Calculated properties

Crystal & System & Method & Remark & Result \\
\hline
amorphous In-Zn oxide (In:Zn = 1:1) & 11 O atoms (those within 4 Å of the defect) at an O vacancy (charge +2; the missing O was bonded to 3 In and 1 Zn; nearest metals In at 2.0 Å, Zn at 2.2 Å, In at 2.4 Å, In at 2.5 Å and In at 3.5 Å) & r²SCAN & not checked against measurements; a learned potential made the glass; without the cell's charged background, about 0.2 eV higher per unit of positive charge & average O 1s XPS binding-energy shift (initial-state approximation, referenced to the same atoms without the defect) 0.05 eV \\
bare Nb(110) & ordered monolayer of the phosphonic acid C4H11O3P (R-PO(OH)2 → RPO3H* + ½ H2, R = butyl), 4.34 molecules per nm², 1 per cell & optB88-vdW on rev-vdW-DF2 geometries & not checked against measurements; noisy by about 0.05 eV & surface work function prior to functionalisation 4.71 eV \\